Crystal, System, Method, Result
gaseous BI2, -, PBE0-D3(BJ), "B-I bond distance, center to ligand 2.087 Å; IAO atomic charge at the B centre -0.32 e; q(B) of the central atom from Bader analysis 0.45 e"
intermediate in the gas-phase ligand metathesis TiI4 + BCl3 → TiClI3 + BCl2I, "singlet, with both the reactant and the product bonds", ωB97X-D3(BJ), B–I separation for the bond created by the reaction 2.31 Å; B-I Mayer bond order (bond formed by the reaction) 0.78
gas-phase ligand-exchange TS for TiI4 + BCl3 → TiClI3 + BCl2I, "spin multiplicity 1, reaction step 2/2", ωB97X-D3(BJ), B–I separation for the bond created by the reaction 2.18 Å; B-I Mayer bond order (bond formed by the reaction) 1.02